Simulation summary

Formula, Symmetry, Case, Method, Remark, Result
Y6NiBr10, P-1, -, DFT (r2SCAN), -, computed widest gap near the Fermi level 0.662 eV; computed gap between filled and empty levels 0.662 eV
rhombohedral KNaSn2Cl6, No. 146, "neutral missing chlorine atom (site 2 of 2), 40-atom cell, from the pure elements", SevenNet-0 (machine-learned potential), -, formation energy 1.9 eV
triclinic Pt2Au2Cu3, No. 2, "indium atom occupying a gold lattice site, 1 in 8", DFT (LDA), doubtful: it includes the strain energy of another functional's geometry, substitution energy -0.6 eV
orthorhombic Ti2CuAlPt, No. 38, -, PET-OMat-S (machine-learned potential), -, bulk modulus 140 GPa
tetragonal HfMn2Pt9, No. 123, -, r2SCAN+rVV10, -, formation energy -0.7 eV/atom
Ti3Cu4Al, Pmm2, "Ni substituting for Cu (site 3 of 3), 1 in 16", r2SCAN+rVV10, -, density of states within about 0.4 eV of the Fermi level 0.652 states/eV per atom
tetragonal H4NI, No. 129, -, HSE06+D3, -, computed widest gap near the Fermi level 4.811 eV; computed gap between filled and empty levels 4.811 eV
rhombohedral MoNi2Si3, No. 160, -, WC, -, density of states within about 0.4 eV of the Fermi level 0.478 states/eV per atom
trigonal Sn3Ge7Si2, No. 156, "aluminum atom occupying a tin lattice site (next to 1 Ge and 3 Sn), 1 in 9", DFT (r2SCAN), doubtful, density of states within about 0.4 eV of the Fermi level 0.084 states/eV per atom
rhombohedral Sc2AlSe, No. 166, -, DFT (LDA), -, density of states within about 0.4 eV of the Fermi level 0.443 states/eV per atom
TiS2, I41/amd, -, DFT (PBEsol), -, lattice constant a 6.807 Å; lattice constant c 9.575 Å
orthorhombic VWMo2Si8, No. 35, "(010) surface, 7.8 Å film", DFT (PBEsol), -, density of states within about 0.2 eV of the Fermi level 0.597 states/eV per atom
CoNi3Al4, Cmmm, "Zn substituting for Al, 4.17% Zn", DFT (r2SCAN), doubtful, net spin moment of the cell 8.272 μB
hexagonal Hf4C2AsTe, No. 187, "(11-20) surface, 3.4 Å film", HSE12s, doubtful: it includes the strain energy of another functional's geometry, surface energy 1.4 J/m2
tetragonal Sr2IrPt3Ga4, No. 115, -, DFT (r2SCAN), -, density of states within about 0.4 eV of the Fermi level 0.395 states/eV per atom
cubic Ta3In, No. 223, "silver atom occupying an indium lattice site, 1 in 8", hybrid DFT (HSE06), -, density of states within about 0.4 eV of the Fermi level 0.914 states/eV per atom